Within Boltzmann equation in PET-MAD, on a structure that the potential relaxed and DFT didn't, BO4Ta [I41/amd] (temperature: 300) is found to have an isotropic average of the lattice thermal conductivity κl at 300 K from MLP-based BTE calculations of 40.41 W m-1 K-1, a phonon thermal conductivity in the direction of highest conductivity at 300 K from Boltzmann transport calculations with an ML potential of 46.46 W m-1 K-1, a lowest directional lattice thermal conductivity at 300 K from the Boltzmann transport equation with a machine-learning interatomic potential of 37.39 W m-1 K-1, a lattice thermal conductivity anisotropy ratio κ_max/κ_min at 300 K (BTE, machine-learned potential) of 1.24, an average isotopically pure lattice thermal conductivity at 300 K (BTE, machine-learning potential) of 40.56 W m-1 K-1 and a mode-averaged relative phonon linewidth ⟨Γ/ω⟩ (MLFF + BTE, 300 K) of 0.70 %.
Within r2SCAN, CuLiSb [P63mc] is found to have a lowest principal value of ρe-ph at 300 K from the r2SCAN functional of 18.07 micro-ohm cm.
a CoFeO3(110) slab [Pnma] was studied in r2SCAN+U, where its surface formation energy equals 1.9 J/m^2.
Within G0W0@r2SCAN, Cu3Ge [I4/mmm] is found to have a G0W0 electron lifetime at 2 eV of 13.6 fs, a G0W0 electron inelastic mean free path at 2 eV of 16.0 nm, a G0W0 electron inelastic mean free path at 5 eV of 3.7 nm, a G0W0 quasiparticle lifetime of holes 2 eV below the Fermi level of 21.1 fs and an inelastic scattering length of holes at 2 eV in the G0W0 approximation of 6.0 nm.
BaNb3O6 [P6322] was studied in r2SCAN, where its D_calc equals 5.60 g/cm³, its energy relative to competing phases equals 41 meV atom⁻¹, its cohesive energy equals 6.68 eV per atom and its electronic density of states at the Fermi level N(EF) equals 0.27 per eV per atom.
Within r2SCAN, HgBe5I12 [C2] is found to have a shear modulus of elasticity of 5 GPa and an E-modulus of 13 GPa.
Within r2SCAN, F5KNi [Pna21] (no spin) is found to have a D_calc of 3.24 g/cm³ and a cohesive energy of 3.57 eV per atom.
AgZn2GaSe4 [P-42m] was studied in r2SCAN, where its D_calc equals 5.45 g/cm³ and its cohesive energy equals 3.00 eV per atom.